[WC] hexagonal Cu6InSn in P-6m2, zinc atom occupying a copper lattice site (site 2 of 2), 1/18 substitution: average DOS within approximately ±0.4 eV of the Fermi level = 0.274 states/eV per atom
[r2SCAN+SOC] monoclinic TlAuSe in C2/m, bismuth atom occupying a selenium lattice site, 1/12 substitution: average DOS within approximately ±0.4 eV of the Fermi level = 0.121 states/eV per atom
[PBEsol] Ru7Rh in P-6m2, Mn substituting for Ru (site 4 of 4), 14.3% Mn: average DOS within approximately ±0.4 eV of the Fermi level = 0.936 states/eV per atom
[HSE03] rhombohedral Hf2RhAl3 in R-3m: average DOS within approximately ±0.4 eV of the Fermi level = 0.582 states/eV per atom
[HSE06] ZrPtIn in F-43m: average DOS within approximately ±0.4 eV of the Fermi level = 1.145 states/eV per atom
[LDA] monoclinic Mo9NiSi6 in C2, neutral silicon on the molybdenum site (15-fold site), calculated in a cell of 32 atoms: average DOS within approximately ±0.4 eV of the Fermi level = 0.620 states/eV per atom
[HISS] hexagonal ordered Hf0.5Ti0.5As0.5P0.5 in P6_3mc, tellurium atom occupying a phosphorus lattice site, 1/8 substitution: average DOS within approximately ±0.4 eV of the Fermi level = 0.267 states/eV per atom
[r²SCAN] MgYScPd3 in I4/mmm: average DOS within approximately ±0.4 eV of the Fermi level = 0.479 states/eV per atom, modulus of rigidity (Hill average) = 32.87 GPa, E_VRH = 89.16 GPa, mixing energy relative to MgSc2Pd3 and MgY2Pd3 in the P4/mmm structure = 19.13 meV atom⁻¹, VRH Poisson's ratio = 0.356, polycrystalline longitudinal sound velocity = 4.534 km s⁻¹
[LDA] hexagonal LaPdNi3B in P6/mmm, cobalt atom occupying a nickel lattice site, 1/18 substitution: average DOS within approximately ±0.4 eV of the Fermi level = 0.454 states/eV per atom
[HSE06] hexagonal WAl5 in P6_322, ruthenium atom occupying a tungsten lattice site, 1/6 substitution: average DOS within approximately ±0.4 eV of the Fermi level = 0.174 states/eV per atom
[r2SCAN+SOC] Ti2Ni-type Hf2Rh: average DOS within approximately ±0.4 eV of the Fermi level = 0.807 states/eV per atom
[r2SCAN+rVV10] trigonal LiAgMn2TiSe6 in P312: average DOS within approximately ±0.4 eV of the Fermi level = 0.341 states/eV per atom, degree of spin polarisation around EF = 89.46 %, highest spin magnetic moment among all atomic sites = 4.161 μ_B
[r²SCAN] Sc3Co2Zn3 in P31m, In substituting for Zn, 1 in 9: average DOS within approximately ±0.4 eV of the Fermi level = 0.774 states/eV per atom
[r2SCAN+SOC] Cu2C3S3 in P-1, Pb substituting for S (site 1 of 3), 1 in 12: average DOS within approximately ±0.4 eV of the Fermi level = 0.166 states/eV per atom
[HSE06] monoclinic HfPd5Cu2 in C2/m, neutral palladium vacancy (next to 4 Cu, 2 Hf and 6 Pd), calculated in a cell of 32 atoms: average DOS within approximately ±0.4 eV of the Fermi level = 0.221 states/eV per atom
[MS1] orthorhombic TiRuSi in Pnma, hafnium atom occupying a titanium lattice site, 1/8 substitution: average DOS within approximately ±0.4 eV of the Fermi level = 0.404 states/eV per atom
[rev-vdW-DF2] monoclinic Sc6Ge2PTe3 in C2/m: average DOS within approximately ±0.4 eV of the Fermi level = 0.308 states/eV per atom
[optPBE-vdW] B8 aluminum arsenide, silicon atom occupying an arsenic lattice site, 1/36 substitution: average DOS within approximately ±0.4 eV of the Fermi level = 0.252 states/eV per atom
[r²SCAN] CsCl-type cobalt aluminide, vanadium atom occupying a cobalt lattice site, 1/16 substitution (remark: doubtful): average DOS within approximately ±0.4 eV of the Fermi level = 0.326 states/eV per atom, degree of spin polarisation around EF = 38.09 %, total spin moment ms of the cell = 5.704 μ_B, highest spin magnetic moment among all atomic sites = 2.120 μ_B
[r²SCAN] hexagonal CaCu2Si in P6_3/mmc, zinc atom occupying a copper lattice site, 1/16 substitution (remark: doubtful): average DOS within approximately ±0.4 eV of the Fermi level = 0.309 states/eV per atom
[r²SCAN] NiSi2 in Fm-3m, Mg substituting for Ni, 1 in 16 (remark: doubtful): average DOS within approximately ±0.4 eV of the Fermi level = 0.293 states/eV per atom
[HSE06] Sr3PtPd8 in C2/m: average DOS within approximately ±0.4 eV of the Fermi level = 0.465 states/eV per atom
[rVV10] rhombohedral Zr3TaTe8 in R-3m, neutral zirconium vacancy, calculated in a cell of 24 atoms: average DOS within approximately ±0.4 eV of the Fermi level = 0.559 states/eV per atom
[PBEsol] cubic Zr3InB in Pm-3m, carbon atom occupying a boron lattice site, 25% C-doped: average DOS within approximately ±0.4 eV of the Fermi level = 0.562 states/eV per atom